{"formula": "clean molybdenum (110) surface", "case": "MoCl5 adsorbed on a full inhibitor layer of pyridine (bound by pyridine → C5H4N* + ½ H2; 4.6 per nm²), 1.54 nm² cell", "xc": "transition-state theory on optB88-vdW//r2SCAN+rVV10", "remark": "not checked against measurements; each molecule is taken to wait as the bound ion; the adsorbed precursor is ionized, so this holds only at about one per cell; with estimated vibrations", "Arrhenius activation energy for molecular desorption (400 °C) [eV]": 2.13, "log10 of the rate constant for non-dissociative desorption in s⁻¹ at 250 °C": -3.7, "log10 of the rate constant for non-dissociative desorption in s⁻¹ at 400 °C": 0.9, "log10 of the rate constant for non-dissociative desorption in s⁻¹ at 550 °C": 3.8}